Calculated properties

orthorhombic Hg2MgSe3 (space group Imm2), temperature: 300, mass of: Mg, mass: 200.6 by Boltzmann equation in r2SCAN+rVV10, with Mg's mass set to 200.6 → relative coherence contribution to the lattice thermal conductivity at 300 K (BTE, r2SCAN, one element's mass changed) 16.42 %, r2SCAN BTE 4ph share of heat-carrying phonon scattering at T = 300 K with mass substitution on one element 44.5 %, phonon MFP at 50% κ_L accumulation at 300 K from the r2SCAN BTE with the atomic mass of one element modified 5.8 nm, lattice thermal conductivity along the a axis at 300 K from the Boltzmann transport equation in r2SCAN with the atomic mass of one element changed 0.71 W/m·K, b-direction κ_ph at 300 K from the Peierls–Boltzmann equation at the r²SCAN level, with one element assigned a different atomic mass 0.54 W/m·K, κ_ph ∥ c (300 K, phonon BTE, DFT-r2SCAN, modified mass for one element) 0.64 W/m·K
ZnGeAsP (space group I212121), temperature: 300, mass of: Zn, mass: 9.0 by Boltzmann equation in r2SCAN, with Zn's mass set to 9 → relative coherence contribution to the lattice thermal conductivity at 300 K (BTE, r2SCAN, one element's mass changed) 0.00 %, r2SCAN BTE 4ph share of heat-carrying phonon scattering at T = 300 K with mass substitution on one element 7.0 %, phonon MFP at 50% κ_L accumulation at 300 K from the r2SCAN BTE with the atomic mass of one element modified 320.0 nm, lattice thermal conductivity along the a axis at 300 K from the Boltzmann transport equation in r2SCAN with the atomic mass of one element changed 32.11 W/m·K, b-direction κ_ph at 300 K from the Peierls–Boltzmann equation at the r²SCAN level, with one element assigned a different atomic mass 33.38 W/m·K, κ_ph ∥ c (300 K, phonon BTE, DFT-r2SCAN, modified mass for one element) 30.71 W/m·K